First-principles data

With r2SCAN+rVV10, we obtain for the ligand transfer F* + HCOOH → HCOO* + HF, which hands HCOO to a top Si atom (originally bonded to 3 O and 1 F) on α-cristobalite SiO2(101) with 4.9 F atoms per nm² (cell area 1.63 nm²) an oxygen-silicon distance in the transition-state geometry, for the bond that forms of 1.72 angstrom, a hydrogen-fluorine distance in the transition-state geometry, for the bond that forms of 1.07 angstrom, an interatomic H-O distance in the activated complex (bond cleaved by the reaction) of 1.28 angstrom, an interatomic F-Si distance in the activated complex (bond cleaved by the reaction) of 2.03 angstrom and a lower bound on the imaginary-mode wavenumber of the transition state of 158 1/cm.